Computed values

r²SCAN+rVV10 run on barium mercury tin bromide BaHgSn₂Br₈ (P-1) finished: calculated lowest direct energy gap with spin–orbit effects = 2.08 eV